| crystal | space group | functional | result |
|---|---|---|---|
| cubic CsSrF3 | Pm-3m, no. 221 | r2SCAN with spin–orbit coupling | valence spin splitting 0.00 meV; valence spin splitting coefficient α 0.00 eV Å; conduction spin splitting 0.00 meV; conduction spin splitting coefficient α 0.00 eV Å |
| K2CaMgF6 | P4/mmm | r2SCAN with spin–orbit coupling | valence spin splitting 0.00 meV; valence spin splitting coefficient α 0.00 eV Å; conduction spin splitting 0.00 meV; conduction spin splitting coefficient α 0.00 eV Å |
| triclinic C20H22AuF6N2O6Sb | P-1, no. 2 | r2SCAN with spin–orbit coupling | valence spin splitting 0.00 meV; valence spin splitting coefficient α 0.00 eV Å; conduction spin splitting 0.00 meV; conduction spin splitting coefficient α 0.00 eV Å |
| orthorhombic BaSrY4O8 | Pmc21, no. 26 | r2SCAN with spin–orbit coupling | valence spin splitting 0.00 meV; conduction spin splitting 0.00 meV |
| trigonal RbKZrF6 | P-31c, no. 163 | r2SCAN with spin–orbit coupling | valence spin splitting 0.00 meV; valence spin splitting coefficient α 0.00 eV Å; conduction spin splitting 0.00 meV; conduction spin splitting coefficient α 0.00 eV Å |
| Na2HfSnS4 | P2/m | r2SCAN with spin–orbit coupling | valence spin splitting 0.00 meV; valence spin splitting coefficient α 0.00 eV Å; conduction spin splitting 0.00 meV; conduction spin splitting coefficient α 0.00 eV Å |
| triclinic RbH3P2O6 | P-1, no. 2 | r2SCAN with spin–orbit coupling | valence spin splitting 0.00 meV; valence spin splitting coefficient α 0.00 eV Å; conduction spin splitting 0.00 meV; conduction spin splitting coefficient α 0.00 eV Å |
| C16H12B2Mn2O6 | P21/c | r2SCAN with spin–orbit coupling | valence spin splitting 0.00 meV; valence spin splitting coefficient α 0.00 eV Å; conduction spin splitting 0.00 meV; conduction spin splitting coefficient α 0.00 eV Å |
| AgHgSe | C2/m | r2SCAN with spin–orbit coupling | valence spin splitting 0.00 meV; valence spin splitting coefficient α 0.00 eV Å; conduction spin splitting 0.00 meV; conduction spin splitting coefficient α 0.00 eV Å |
| triclinic C4H9Br2NO2Pb2 | P-1, no. 2 | r2SCAN with spin–orbit coupling | valence spin splitting 0.00 meV; valence spin splitting coefficient α 0.00 eV Å; conduction spin splitting 0.00 meV; conduction spin splitting coefficient α 0.00 eV Å |
| trigonal Hf(HPO3)2 | P-3m1, no. 164 | r2SCAN with spin–orbit coupling | valence spin splitting 0.00 meV; valence spin splitting coefficient α 0.00 eV Å; conduction spin splitting 0.00 meV; conduction spin splitting coefficient α 0.00 eV Å |
| triclinic AgInCr2O8·2H2O | P-1, no. 2 | r2SCAN with spin–orbit coupling | valence spin splitting 0.00 meV; valence spin splitting coefficient α 0.00 eV Å; conduction spin splitting 0.00 meV; conduction spin splitting coefficient α 0.00 eV Å |
| Bi3O4Cl | P4/mmm | r2SCAN with spin–orbit coupling | valence spin splitting 0.00 meV; valence spin splitting coefficient α 0.00 eV Å; conduction spin splitting 0.00 meV; conduction spin splitting coefficient α 0.00 eV Å |
| rhombohedral Fr5Rb3H8 | R-3m, no. 166 | r2SCAN with spin–orbit coupling | valence spin splitting 0.00 meV; valence spin splitting coefficient α 0.00 eV Å; conduction spin splitting 0.00 meV; conduction spin splitting coefficient α 0.00 eV Å |
| tetragonal RbMg4Sb3 | P4/mmm, no. 123 | r2SCAN with spin–orbit coupling | valence spin splitting 0.00 meV; valence spin splitting coefficient α 0.00 eV Å; conduction spin splitting 0.00 meV; conduction spin splitting coefficient α 0.00 eV Å |
| CaB2O2(OH)4 | C2/c | r2SCAN with spin–orbit coupling | valence spin splitting 0.00 meV; valence spin splitting coefficient α 0.00 eV Å; conduction spin splitting 0.00 meV; conduction spin splitting coefficient α 0.00 eV Å |